Simulation summary

| formula | symmetry | case | theory | remark | result |
|---|---|---|---|---|---|
| BP:Ge (F-43m, [Ge] = 2.7×10²¹ cm⁻³, 6.25% of the B sublattice) | - | non-SOC calculation, ordered array of neutral impurities, host at its undoped r2SCAN lattice constants | TASK on r2SCAN geometries | not checked against measurements | number of delocalised electrons contributed per dopant 1 |
| clean hexagonal La2O3(0001) surface | - | ligand transfer O* + SF4 → O-SF3* + F*, which hands F to a top La atom (originally bonded to 6 O), 1.20 nm² supercell | HSE06-D3(BJ)//r2SCAN+rVV10 | not checked against measurements | reaction barrier with respect to the adsorbed reactant 0.00 eV; energy of the transition state relative to the isolated reactants -1.44 eV; reverse reaction barrier 0.45 eV |
| a-Si3N4 terminated by F (4.3 nm⁻²) and NH (4.3 nm⁻²) | - | N atom (bonded to 2 C, and to Si of the surface) of intact adsorbed pyridine, surface coverage 0.86 nm⁻² | HSE06 ΔSCF on r2SCAN+rVV10 geometries | its lab check passed, but had no case like this; one small patch, and a learned potential made the glass; the surface is metastable, as it has a lower form; less sure, as electrons probably drifted into a level that the hole pulls down | binding energy E_b of the nitrogen 1s level with respect to the vacuum level of the surface without adsorbates (calibrated to one measured line) 405.86 eV; N 1s chemical shift referenced to the substrate's own N 1s line 2.95 eV |
| alpha-Ga2O3 | R-3c | C on O's site | r2SCAN | the spin is unsure | number of unpaired spins in charge state +6 0.0 |